Simulation summary

At the r²SCAN+rVV10 level, the band of the Si-N stretch of NH2 bonded to Si (mixed with the motion of the slab's own bonds; 3 modes per cell) at the reacting site before the step N-H* + MoO2Cl2 → N-MoO2Cl* + HCl on (2×1)-reconstructed Si(100) surface with each dimer capped by one NH2 and one H and all NH2 on the same side of the row (cell area 1.2 nm²) shows a harmonic band position averaged over modes with intensities as weights of 814 cm-1 and a vibrational wavenumber in the harmonic approximation with hydrogen exchanged for deuterium of 772 cm-1. According to r²SCAN + a Boltzmann size-effect model, L12 NbRu3 (Pm-3m) ((111)-oriented single crystal, current direction [10-1], completely diffuse boundary scattering at the surfaces) (remark: not checked against measurements; its bulk resistivity comes from a calculation that missed its lab check) has a thin-film resistivity at 295 K and 5 nm thickness of 18.1 μΩ·cm, a thin-film resistivity at 295 K and 10 nm thickness of 15.4 μΩ·cm and a thin-film resistivity at 295 K and 20 nm thickness of 14.1 μΩ·cm. According to r²SCAN+rVV10, one NH3 molecule in organosilicate glass (SiCOH) with 25% of its bridges as Si-CH2-Si (Si32C16O48H32 model) (site of lowest insertion energy in one supercell, nearest atom of the unperturbed glass 2.22 Å from its center, tightest contact H–H 2.28 Å, thermal motion neglected) (remark: the glass is a bond-switching model) has a harmonic vibrational frequency of the guest's highest mode with the glass atoms frozen of 3550 cm-1, a 2nd highest guest harmonic frequency in the frozen-host approximation of 3530 cm-1, a 3rd largest harmonic wavenumber of the guest species with the host immobilized of 3420 cm-1, a rigid-host harmonic frequency ω of guest mode 4 (in descending order of frequency) of 1650 cm-1, a rigid-host harmonic frequency ω of guest mode 5 (in descending order of frequency) of 1640 cm-1 and a rigid-host harmonic frequency ω of guest mode 6 (in descending order of frequency) of 1120 cm-1. At the r²SCAN ΔSCF on HSE06 geometries level, an N atom (bonded to 1 H at 1.02 Å and 3 Si at 1.79 to 1.90 Å; 3.5 Å from the defect's centre; 3.2 Å into the amorphous Si3N4 from the interface at the metal face (0001) of Al0.25Ga0.75N) at an N vacancy (charge -1; 3.4 Å into the amorphous Si3N4 from the interface at the metal face (0001) of Al0.25Ga0.75N) in a stack of Si3N4/Al0.25Ga0.75N stack with interfaces on the polar Al0.25Ga0.75N faces (remark: atoms' shifts narrowly missed their lab check; one small model of the interface; includes this model's interface dipole) shows a N 1s CLS vs. the mean BE in the defect-free Al0.25Ga0.75N interior of 2.00 eV.